Simulation summary

CuAl$_{2}$O$_{4}$ spinel, on the lattice of CuGa2O4 by MACE-MPA-0 (machine-learned potential) -> B$_{0}$ 107 GPa